KNaCu2Se2 (No. 164) | r2SCAN | formation energy per atom -0.77 eV/atom
CdHgZn3Te5 (Imm2) | r2SCAN | formation energy per atom -0.48 eV/atom